monoclinic Al₅IrNi₂Co₂ (space group C2/m, #12) by HSE06 -> formation energy per atom -0.7 eV per atom
orthorhombic In₆NP₅ (space group Pmm2, #25), neutral P vacancy (site 3 of 3), 24 atoms/cell by r2SCAN -> mean outward displacement of first-shell atoms from the defect site -0.246 Å, maximum displacement of a host atom from its unrelaxed position 0.308 Å
tetragonal Ag₈Sc (space group I4/mmm, #139) by r2SCAN -> density of electronic states g(E) within roughly 0.4 eV on either side of the Fermi level 0.471 states/eV per atom
hexagonal GaV₄GeC₂ (space group P6̄m2, #187), (112̄0) surface plane, slab thickness = 5.9 Å by HSE12 -> calculated band gap 0.0 eV
cubic MoTa₃ (space group Fm3̄m, #225), (110) surface plane, slab thickness = 6.9 Å by PET-OMAD-S (machine-learned potential) -> surface formation energy 2.7 J/m²
Al₃Fe₄, film, in (001) orientation,, approx. thickness: 10 Å, orientation: {100} (parent cubic basis), substitution: Si for outermost Al by PBEsol+SOC -> calculated band gap 0.0 eV
orthorhombic ordered CsAu₂As₀.₅P₀.₅ (space group Amm2, #38) by PBEsol -> maximum phonon frequency at Γ (simulation cell) 354.0 cm^-1, energy of mixing ΔE_mix (reference states: CsAu₂P and CsAu₂As, both in space group Cmcm) 3.977 meV atom⁻¹
HfTiS4 (space group P21) by r2SCAN -> formation energy per atom -1.5 eV per atom
tetragonal Ta₅Ti₂ (space group I4/mmm, #139), neutral Ta vacancy (next to 13 Ta and 1 Ti), 35 atoms/cell by HISS -> density of electronic states g(E) within roughly 0.4 eV on either side of the Fermi level 0.934 states/eV per atom
rhombohedral BiRb₃F₆ (space group R3, #146), neutral F vacancy (site 2 of 2), 30-atom simulation cell, with respect to the elemental phases by vdW-DF (remark: doubtful: it includes the strain energy of another functional's geometry) -> defect formation enthalpy ΔHf 5.0 eV
tetragonal GaNi₂Si (space group P4/mmm, #123), (110) surface plane, slab thickness = 5.9 Å by WC (remark: doubtful: it includes the strain energy of another functional's geometry) -> surface formation energy 1.3 J/m²
monoclinic Rh₃Ir₂ (space group P2₁/m, #11), (010) surface plane, slab thickness = 3.8 Å by HISS+SOC (remark: doubtful: it includes the strain energy of another functional's geometry) -> surface formation energy 3.0 J/m²